Calculated properties

rutile GeO<sub>2</sub>, Ir dopant on a Ge site (Ir<sub>Ge</sub>), charge +1, spin 1, about D2h symmetry, nucleus: Ge with 6 O at 1.87 to 1.95 Å, 3.47 Å from the atom with the most spin, mean of 4 alike by hybrid DFT (HSE06) -> quadrupole coupling eQVzz/h of ⁷³Ge 19.3 MHz, field-gradient asymmetry η 0.83, net spin on the atom (in its Voronoi cell) -0.001 electrons, net s spin on the atom (in its PAW sphere) -0.001 electrons, net p spin on the atom (in its PAW sphere) -0.001 electrons